Simulation summary

| Crystal | Space group | Method | Conduction-band effective mass parallel to the ab plane [m0] | Electron effective mass along the c axis [m0] |
|---|---|---|---|---|
| Na3Y3IrO8 | R-3m | DFT (r2SCAN) | 17 | 5.2 |